Simulation summary

| Compound | Symmetry | Theory | Calculated band gap [eV] |
|---|---|---|---|
| Li4HgSb2 | R-3m | DD-r2SCANH | 1.24 |